crystal & symmetry & system & theory & density of states within about 0.4 eV of the Fermi level [states/eV per atom] & energy relative to the Fm-3m order [meV/atom] \\
\hline
AlRu2Nb & P4/mmm & ordering with P4/mmm symmetry, 33% of pairs unlike & r2SCAN & 0.317 & 93.17 \\